compound  system  method  remark  result
hydroxylated α-quartz SiO2(0001) (9.7 geminal silanols/nm²)  etch step (*O)2SiF(OH) + HF(g) → (*O)2SiF2 + H2O(g) (HF replacing OH), A_cell = 1.44 nm²  transition-state theory on HSE06-D3(BJ)//r2SCAN+rVV10 with a CCSD(T) cluster correction  r2SCAN+rVV10 missed its lab check on barriers  log10 of the rate of crossing the barrier in s⁻¹ (from the gas at 1 Torr, per free site, 25 °C) -10.1; log10 of the rate of crossing the barrier in s⁻¹ (from the gas at 1 Torr, per free site, 250 °C) -4.9; log10 of the rate of crossing the barrier in s⁻¹ (from the gas at 1 Torr, per free site, 600 °C) -2.1; log10 of the rate constant of crossing the barrier in s⁻¹ (from the adsorbed state, 25 °C) -7.2; log10 of the rate constant of crossing the barrier in s⁻¹ (from the adsorbed state, 250 °C) 1.1; log10 of the rate constant of crossing the barrier in s⁻¹ (from the adsorbed state, 600 °C) 5.5
interstitial H in amorphous InGaZnO4 of low density (5.53 g/cm³)  -  HISS  a learned potential made the glass; leaves out levels buried in the valence band  standard deviation over sites of the filled Kohn-Sham level of H (charge -1) 0.24 eV
a-HfO2 with OH coverage of 6.7 nm⁻²  C atom (bonded to 3 H and Si; one of 3 alike) of intact adsorbed SiMe3(OMe), adsorbed at a surface density of 0.84 × 10¹⁴ per cm²  HSE06 ΔSCF on r2SCAN+rVV10 geometries  its lab check passed, but had no case like this; one small patch, and a learned potential made the glass  core-level C 1s binding energy (from the vacuum level of the adsorbate-free surface, calibrated to one measured line) 289.02 eV
the reaction HCOOH* → COOH* + H* on Ru(10-11)  -  harmonic transition-state theory on RPBE//rev-vdW-DF2  -  log10 of the forward rate constant in s⁻¹ (200 °C) 13.0; log10 of the forward rate constant in s⁻¹ (300 °C) 13.1; log10 of the forward rate constant in s⁻¹ (400 °C) 13.1; log10 of the backward rate constant in s⁻¹ (300 °C, per site at unit coverages) 4.1; log10 of the reaction probability per collision from the gas (300 °C) -5.1